When CH2C(C)O* + O* -> CHC(C)O* + OH* on Mo (321) is calculated with rev-vdW-DF2 (remark: not checked against measurements), the ΔE of reaction with adsorbates at infinite separation is 0.31 eV.
We ran RPBE//rev-vdW-DF2 on AlF2(ads) → AlF(ads) + F(ads) on the Ru(0001) surface (remark: this method puts whole depositions too far uphill) and found that its ΔE of reaction with adsorbates at infinite separation is 0.84 eV.
When the reaction SiCl3* → SiCl2* + Cl* on Si-terminated NbSi2(10-12) is calculated with optB88-vdW//rev-vdW-DF2 (remark: not checked against measurements), the ΔE of reaction with adsorbates at infinite separation is -0.38 eV.
We ran HSE06-D3(BJ)//r2SCAN+rVV10 on the etch step (*Si)2(*SiF)GeF + F(g) → (*Si)2GeF2 + *SiF• (F• breaking the Ge-Si dimer bond, from the Ge side) on Si0.5Ge0.5(100)-(2×1), with one F on each dimer atom (at a site where one Ge atom starts bonded to F at 1.74, Si at 2.40, Si at 2.41, Si at 2.46 Å, 1.22 nm² cell) (remark: not checked against measurements; one random arrangement of the alloy) and found that its energy change from the separated reactants to the product is -2.98 eV.
When the reaction Hf(NMe2)4 → C8H23HfN4* + H* (by C-H scission; Hf(NMe2)4 = tetrakis(dimethylamido)hafnium) at a full inhibitor layer of butanethiol (bound by BuSH → C4H9S* + ½ H2; 5.6 per nm²), less one molecule per cell, on clean Cu(110) (cell footprint 1.08 nm²) is calculated with optB88-vdW//r2SCAN+rVV10 (remark: not checked against measurements; a product has no bond to the surface, and might desorb; the inhibitors move aside, over an unknown barrier), the E(adsorbed products) − E(separated reactants) is 0.71 eV.
We ran RPBE//rev-vdW-DF2 on the reaction Ta(N(CH3)2)* + H* → Ta* + HN(CH3)2* on Al-terminated Al3Ta(110) (remark: this method puts whole depositions too far uphill) and found that its ΔE of reaction with adsorbates at infinite separation is 0.60 eV.
When the reaction Si-OH + H2 → Si-H + H2O of one molecule with one Si-OH bond in amorphous SiO2 (OH/Si = 1/6, modeled as Si36O75H6) (reaction at Si in 4-fold O coordination, cleaving a representative 1.61 Å bond to O that links 1 H and 1 Si at an angle of 127°) is calculated with r2SCAN on r2SCAN+rVV10 geometries (remark: the same calculation in r2SCAN+rVV10 missed its lab check on reaction energies; the glass is a bond-switching model), the reaction energy (relative to the gas-phase molecule and pristine glass, by-product in the gas phase, negative if exothermic) is 1.12 eV.
We ran RPBE//rev-vdW-DF2 on CH3CH2CH(a) → CH3CH2C(a) + H(a) on TiN(100)-N/Ti (remark: not checked against measurements) and found that its ΔE of reaction with adsorbates at infinite separation is 0.76 eV.
We ran RPBE//rev-vdW-DF2 on SiHF3* → SiHF2* + F* on the Si-terminated (10-11) surface of hexagonal MoSi2 (remark: not checked against measurements; the surface itself rearranges; a pose with a barely broken bond is lower) and found that its ΔE of reaction with adsorbates at infinite separation is 0.38 eV.
We ran optB88-vdW//rev-vdW-DF2 on the reaction CH3C(CH2)CH2* → tmm* + H* on Ru/Si-terminated CsCl-type RuSi(110) (tmm: trimethylenemethane) (remark: not checked against measurements) and found that its ΔE of reaction with adsorbates at infinite separation is 0.41 eV.
We ran rev-vdW-DF2 on the reaction Rh(C2H4)2(Cp)* + O* → Rh(cyclo[CCHCHCHCH])(C2H4)2* + OH* on Rh(111) (remark: this method puts whole depositions too far uphill) and found that its ΔE of reaction with adsorbates at infinite separation is -1.45 eV.
We ran r2SCAN+rVV10 on the reaction O-H* + HfCp(NMe2)3 → O-Hf(C5H5)(NMe2)2* + HNMe2 (HfCp(NMe2)3 = (cyclopentadienyl)tris(dimethylamido)hafnium) at a full inhibitor layer of butanoic acid (bound by nPrCOOH + OH* → C4H7O2* + H2O; 5.0 per nm²), less one molecule per cell, on amorphous HfO2 with 6.7 OH per nm² (1.19 nm² cell) (remark: not checked against measurements; a surface atom is drawn up, over an unknown barrier; one patch of a glass that a learned potential made) and found that its E(adsorbed products) − E(separated reactants) is -0.08 eV and its net reaction energy with reactants and products at infinite separation is -0.02 eV.
When the reaction CH3* + H* → CH4(g) (recombinative desorption) at the two atoms of one dimer (Ge-CH3 and Ge-H) on Ge(001)-(2×1):H surface, apart from the reacting sites (cell cross-section 2.56 nm² parallel to the surface) is calculated with HSE06-D3(BJ)//r2SCAN+rVV10 with a ωB97M-V cluster correction (remark: not checked against measurements), the reaction energy ΔEr to the isolated products is 1.15 eV, the reaction energy to the adsorbed products, before desorption is 0.95 eV and the energy required to desorb the gaseous product is 0.21 eV.
When the reaction O-H* + HfCp(NMe2)3 → O-Hf(C5H5)(NMe2)2* + HNMe2 (HfCp(NMe2)3 = (cyclopentadienyl)tris(dimethylamido)hafnium) at a full inhibitor layer of butyl(dimethylamino)dimethylsilane (bound by SiMe2(nBu)(NMe2) + H* → SiC6H15* + C2H7N; 2.1 per nm²) on amorphous SiO2 with 4.1 OH per 100 Å² of surface (cell footprint 1.45 nm²) is calculated with ωB97M-V//r2SCAN+rVV10 (remark: not checked against measurements; a spectator ligand has slipped on or left its metal; one patch of a glass that a learned potential made; the slab has a lower form), the E(adsorbed products) − E(separated reactants) is -0.37 eV.
We ran rev-vdW-DF2//r2SCAN+rVV10 on the reaction O-H* + MoCp2H2 → O-MoH(C5H5)2* + H2 (MoCp2H2 = bis(cyclopentadienyl)dihydridomolybdenum) on amorphous Al2O3 with 7.2 OH per 100 Å² of surface (cell footprint 1.11 nm²) (remark: not checked against measurements; one patch of a glass that a learned potential made; the slab has a lower form) and found that its net reaction energy with reactants and products at infinite separation is -0.11 eV.
When Ti5Si3(0001), Si/Ti-terminated: C2H6* → 2 CH3* is calculated with optB88-vdW//rev-vdW-DF2 (remark: not checked against measurements; the program warned about an electronic state), the ΔE of reaction with adsorbates at infinite separation is -1.74 eV.